First-principles data

Q: What does rVV10 give for C₄H₂₀Cl₆Ir₂O₆ (P-1) (+1.6% biaxial strain in the (001) plane) (remark: doubtful)?
A: The hole mass (harmonic mean over directions) is 7.928 m_e.